First-principles data

Na2Cd(SO4)2·2H2O (P2_1/c, no. 14) | r2SCAN | highest phonon frequency 3399 cm-1 | mean phonon frequency 704 cm-1 | Debye temperature of the mean phonon frequency 1351 K | widest phonon gap 1599 cm-1 | zero point energy 131.0 meV/atom | isochoric specific heat at 298 K 0.738 J/(g K)
ZnBeS2 (Cm, no. 8) | r2SCAN | strongest infrared line 476 cm-1 | strongest infrared line's intensity 422 km/mol | total infrared intensity 1805 km/mol | highest polar longitudinal frequency 607 cm-1
AlPO4·2H2O (P2_1/c, no. 14) | r2SCAN | mean phonon frequency (Al) 414 cm-1 | mean phonon frequency (H) 1675 cm-1 | mean phonon frequency (P) 658 cm-1 | mean phonon frequency (O) 515 cm-1
YTeF (P4/nmm, no. 129) | r2SCAN+rVV10 | energy above hull 94 meV/atom | cohesive energy 5.44 eV/atom | density 6.37 g/cm³ | formation energy with spin-orbit coupling -2.856 eV/atom
YFeF5 (C2/c, no. 15) | r2SCAN+U and HSE06 | electronic permittivity 2.14 | ionic permittivity 5.19 | refractive index 1.46 | birefringence 0.013 | reflectance below the gap 0.035 | electronic polarisability 6.91 Å³ per formula unit
orthorhombic barium vanadium sulfide (Cmc2_1, no. 36) | r2SCAN and PBEsol+U | electronic permittivity 8.53 | ionic permittivity 13.1 | refractive index 2.92 | birefringence 0.427 | reflectance below the gap 0.240 | electronic polarisability 19.9 Å³ per formula unit
paracelsian (barium aluminosilicate), 600 K | r2SCAN | median free path (heat carriers) 17 nm | median speed (heat carriers) 2.8 km/s | median lifetime (heat carriers) 5.9 ps
TbPtIn (P-62m) | r2SCAN | superconducting temperature at other mu star without 4f moments (0.10) 4.4 K | superconducting temperature at other mu star without 4f moments (0.16) 2.4 K
MnPtGeO6 (P-31c, no. 163) | r2SCAN+U (remark: may be too low, without LO-TO splitting) | highest phonon frequency 693 cm-1
SrY2O4 (Pnma), holes | HSE06+SOC | highest power factor over relaxation time (300 K) 8.3 ×10¹⁰ W/(m K² s) | highest power factor over relaxation time (600 K) 15 ×10¹⁰ W/(m K² s) | highest power factor over relaxation time (900 K) 19 ×10¹⁰ W/(m K² s)
Nb4N5 (I4/m, no. 87), 300 K | r2SCAN | frequency below which heat is carried (50%) 95 cm-1 | frequency below which heat is carried (90%) 197 cm-1
K5CuPoO2 (P4/mmm, no. 123), 300 K | r2SCAN+rVV10 | frequency below which heat is carried (50%) 36 cm-1 | frequency below which heat is carried (90%) 118 cm-1
CuGa2AsSe2 (I-4m2, no. 119) | r2SCAN+SOC (remark: The undoped crystal's own electrons and holes change the coefficient by 10 μV/K or more up to 10¹⁸ per cm³ at 300 K, up to 10¹⁹ at 600 K and up to 10²⁰ at 900 K, and the second set's often at heavier doping and lower temperature too. Those values, of which some even have their sign reversed, hang on the gap, and on giving electrons and holes the same relaxation time. r2SCAN usually makes a gap too narrow. HSE06 gives these bands a gap of 0.82 eV) | undoped conductivity over relaxation time (a, 300 K) 0.054 ×10¹⁸ per Ω m s | undoped conductivity over relaxation time (a, 600 K) 0.61 ×10¹⁸ per Ω m s | undoped conductivity over relaxation time (a, 900 K) 1.7 ×10¹⁸ per Ω m s | undoped conductivity over relaxation time (c, 300 K) 0.039 ×10¹⁸ per Ω m s | undoped conductivity over relaxation time (c, 600 K) 0.48 ×10¹⁸ per Ω m s | undoped conductivity over relaxation time (c, 900 K) 1.4 ×10¹⁸ per Ω m s
RbPrSe2 (R-3m) | r2SCAN and r2SCAN+rVV10 | electronic permittivity 5.04 | ionic permittivity 7.18 | refractive index 2.24 | birefringence 0.303 | reflectance below the gap 0.147 | electronic polarisability 17.9 Å³ per formula unit
Ba2H3Br (P-3m1, no. 164) | r2SCAN | energy of formation -1.16 eV/atom
Sr4Zn6F19 (I23, no. 197) | r2SCAN (remark: may be too low, without LO-TO splitting) | highest phonon frequency 407 cm-1
MgGaMoO4 (Imma, no. 74) | r2SCAN+U | rms displacement at 298 K (Mo, a) 0.060 Å | rms displacement at 298 K (Mo, b) 0.054 Å | rms displacement at 298 K (Mo, c) 0.053 Å | rms displacement at 298 K (O, a) 0.068 Å | rms displacement at 298 K (O, b) 0.071 Å | rms displacement at 298 K (O, c) 0.068 Å
A15 trimolybdenum silicide (Pm-3n, no. 223) | r2SCAN | highest phonon frequency 354 cm-1 | mean phonon frequency 230 cm-1 | Debye temperature of the mean phonon frequency 442 K | widest phonon gap 8 cm-1 | zero point energy 42.8 meV/atom | isochoric specific heat at 298 K 0.283 J/(g K); vs lab value: Debye temperature 450 K
Ba3MoO6 (C2/m, no. 12) | r2SCAN | mean longitudinal polar phonon 58 meV
NiBr2 (nickel dibromide) (R-3m, no. 166), 300 K | r2SCAN+U+rVV10 | median free path (heat carriers) 21 nm | median speed (heat carriers) 2.2 km/s | median lifetime (heat carriers) 8.9 ps
Bi3NF6 (Pbcm) | r2SCAN | mean on site force constant (Bi) 200 N/m | mean on site force constant (N) 232 N/m | mean on site force constant (F) 66 N/m
Cs2NbF6 (C2/m, no. 12) | r2SCAN | theoretical band gap 0.79 eV
Ba2Ta2TeO10 (Pbca), at 300 K | r2SCAN | lattice thermal conductivity (a) 3.0 W/(m K) | lattice thermal conductivity (b) 1.5 W/(m K) | lattice thermal conductivity (c) 2.5 W/(m K)
InPO4·H2O (P-1) | r2SCAN | rms displacement at 298 K (P, a) 0.072 Å | rms displacement at 298 K (P, b) 0.068 Å | rms displacement at 298 K (P, c) 0.069 Å | rms displacement at 298 K (O, a) 0.094 Å | rms displacement at 298 K (O, b) 0.092 Å | rms displacement at 298 K (O, c) 0.116 Å
TlGaSe2 (thallium gallium diselenide) (I4/mcm, no. 140) | r2SCAN+SOC (remark: The undoped crystal's own electrons and holes change the coefficient by 10 μV/K or more up to 10¹⁸ per cm³ at 600 K and up to 10¹⁹ at 900 K, and the second set's often at heavier doping and lower temperature too. Those values hang on the gap, and on giving electrons and holes the same relaxation time. r2SCAN usually makes a gap too narrow. HSE06 gives these bands a gap of 0.73 eV) | undoped Seebeck coefficient (300 K) -164 μV/K | undoped Seebeck coefficient (600 K) -97 μV/K | undoped Seebeck coefficient (900 K) -92 μV/K
cubic hafnium tungstate, electrons in the conduction band | HSE06+SOC | Seebeck coefficient at 300 K (doping 1e+18 per cm³) -730 μV/K | Seebeck coefficient at 300 K (doping 1e+19 per cm³) -531 μV/K | Seebeck coefficient at 300 K (doping 1e+20 per cm³) -333 μV/K | Seebeck coefficient at 300 K (doping 1e+21 per cm³) -132 μV/K
Mg5ZnN4 (Pmmn, no. 59), 600 K | r2SCAN | lattice thermal conductivity within one 100 nm grain (a) 3.0 W/(m K) | lattice thermal conductivity within one 100 nm grain (b) 3.0 W/(m K) | lattice thermal conductivity within one 100 nm grain (c) 2.9 W/(m K)
Na2Ti3O7-type lithium trititanate | r2SCAN (remark: without LO-TO splitting) | top optical phonon 908 cm-1
HgCdS2 (R3m, no. 160) | r2SCAN+SOC (remark: The undoped crystal's own electrons and holes change the coefficient by 10 μV/K or more up to 10¹⁸ per cm³ at 600 K and up to 10¹⁹ at 900 K, and the second set's often at heavier doping and lower temperature too. Those values, of which some even have their sign reversed, hang on the gap, and on giving electrons and holes the same relaxation time. r2SCAN usually makes a gap too narrow. HSE06 gives these bands a gap of 1.11 eV) | undoped conductivity over relaxation time (300 K) 8.6e-05 ×10¹⁸ per Ω m s | undoped conductivity over relaxation time (600 K) 0.035 ×10¹⁸ per Ω m s | undoped conductivity over relaxation time (900 K) 0.31 ×10¹⁸ per Ω m s
BaMg3(P2O7)2 (P2_1/c, no. 14), 600 K | r2SCAN | lattice thermal conductivity 1.8 W/(m K) | isotopically pure lattice thermal conductivity 1.8 W/(m K) | lattice thermal conductivity in 100 nm grains 1.6 W/(m K) | lattice thermal diffusivity 0.61 mm²/s | isochoric heat capacity 2.99 MJ/(m³ K) | heat capacity weighted anharmonic linewidth percent of frequency 3.6
Ba3SrF8 (I4/mmm, no. 139) | r2SCAN | rms displacement along one axis at 0 K (Ba) 0.037 Å | rms displacement along one axis at 0 K (Sr) 0.041 Å | rms displacement along one axis at 0 K (F) 0.066 Å
BaSi6N8 (Imm2, no. 44), p-type carriers | r2SCAN+SOC | Seebeck coefficient at 900 K (doping 1e+18 per cm³) 788 μV/K | Seebeck coefficient at 900 K (doping 1e+19 per cm³) 590 μV/K | Seebeck coefficient at 900 K (doping 1e+20 per cm³) 392 μV/K | Seebeck coefficient at 900 K (doping 1e+21 per cm³) 194 μV/K